Computed values

Compound, Space group, Functional, Remark, Alloy formation enthalpy from the P21 parent compounds CdZn2O3 and CdMg2O3 [meV/atom]
Cd2MgZn3O6, Cm, DFT-r2SCAN, doubtful: it includes the strain energy of another functional's geometry, -0.756